Calculated properties

Ac2WN4 (C2/m)
functional: r2SCAN meta-GGA
me* at 10° from a: 0.32 mₑ
me* along b: 0.44 mₑ
conduction-band effective mass at 10° from the normal to the (001) plane: 1.0 mₑ

C21H15BiO6 (R3)
functional: r²SCAN+rVV10
elastic constant C15: 1.4 GPa

CeRh2Sn2 (P4/nmm)
functional: r2SCAN meta-GGA
magnetic moment per atom: 0.00 μB per atom

YbCo(OH)2Cl2 (Pm)
functional: r²SCAN+U+rVV10
O 2p orbital occupancy per atom: 5.0
EF-referenced center of mass of the occupied O 2p partial DOS: -6.28 eV
H 1s orbital occupancy per atom: 0.3
EF-referenced center of mass of the occupied H 1s partial DOS: -8.87 eV
Cl 3p orbital occupancy per atom: 5.5
EF-referenced center of mass of the occupied Cl 3p partial DOS: -5.22 eV

C8H6N4OS (P-1)
functional: r²SCAN+rVV10
mean Bader charge on carbon atoms: 0.53 e
mean Bader charge on hydrogen atoms: 0.12 e
mean Bader charge on oxygen atoms: -1.33 e
mean Bader charge on nitrogen atoms: -1.27 e
mean Bader charge on sulfur atoms: 1.43 e

Ba3In8Ge3 (Immm)
functional: r2SCAN meta-GGA
product of resistivity and electron mean free path along the least favourable axis: 31.1 ×10⁻¹⁶ Ω m²

PdPtAgSn (F-43m)
functional: r2SCAN meta-GGA
absorption cross section per particle volume (C_abs/V) for a small sphere immersed in water, 400 to 700 nm: 32 μm²/μm³
absorption cross section per particle volume (C_abs/V) for a small sphere immersed in water, 700 to 1350 nm: 3.6 μm²/μm³

Bi2SnS4 (C2/m)
functional: r²SCAN+rVV10 shifted to the HSE06 gap
calculated absorption edge offset above Eg: 0.17 eV
lowest photon energy with direct absorption coefficient α_dir ≥ 10 μm⁻¹: 1.56 eV
α at 589 nm (direct transitions only): 43 per μm
ideal PCE at 0.5 μm absorber thickness (direct transitions only): 27.7 %

LaPtZn4 (Pmma)
functional: r2SCAN meta-GGA
mean Bader charge on lanthanum atoms: 1.44 e
mean Bader charge on platinum atoms: -1.39 e
mean Bader charge on zinc atoms: -0.01 e

La3Y2Ge3 (P63/mcm)
functional: r2SCAN meta-GGA
La 5d orbital occupancy per atom: 2.1
EF-referenced center of mass of the occupied La 5d partial DOS: -1.70 eV
La 4f orbital occupancy per atom: 0.1
EF-referenced center of mass of the occupied La 4f partial DOS: -1.40 eV
Y 4d orbital occupancy per atom: 1.9
EF-referenced center of mass of the occupied Y 4d partial DOS: -1.82 eV

La2HgS4 (C2/m)
functional: r²SCAN+rVV10
E_form: -1.84 eV atom⁻¹

KZnB3O6 (P-1)
functional: r2SCAN meta-GGA
electron effective mass along an axis tilted 19 degrees from [1−10]: 0.49 mₑ
electron effective mass along an axis tilted 11 degrees from [01−1]: 0.65 mₑ
electron effective mass along an axis tilted 10 degrees from [111]: 0.68 mₑ

SrPt5P2 (Immm)
functional: r2SCAN meta-GGA
real part of the dielectric constant at a wavelength of 633 nm: 0.99
Im(ε) at 633 nm: 15

CsCr(SeO4)2 (P-3)
functional: r²SCAN shifted to the HSE06 gap
lowest photon energy with direct absorption coefficient α_dir ≥ 1 μm⁻¹: 5.15 eV
calculated absorption edge offset above Eg: 0.33 eV
lowest photon energy with direct absorption coefficient α_dir ≥ 10 μm⁻¹: 6.32 eV
α at 589 nm (direct transitions only): 0.00 per μm
ideal PCE at 0.5 μm absorber thickness (direct transitions only): 0.0 %

La4Au2O9 (Pbcn)
functional: r²SCAN with spin–orbit coupling
SOC-induced valence-band spin splitting: 0.00 meV
α (VB spin splitting): 0.00 eV Å
conduction-band spin splitting: 0.00 meV
spin-splitting strength α in the conduction band: 0.00 eV Å

Sc8NiSn2 (C2/m)
functional: r2SCAN meta-GGA
DOS at EF: 0.87 per eV per atom